First-principles data

crystal; method; E − E_initial [eV]
HfO2: monoclinic HfO2 with 2 Ta added, and 2 Hf and 1 O removed, in charge state +2, structure 70d07e; r2SCAN; -0.29